First-principles data

compound & theory & minimum adsorbate–surface C–Rh distance [angstrom] & C–C bond length in the adsorbate [angstrom] & C–O bond length in the adsorbate [angstrom] \\
\hline
CCO adsorbed on Rh(111) & rev-vdW-DF2 & 2.02 & 1.33 & 1.16 \\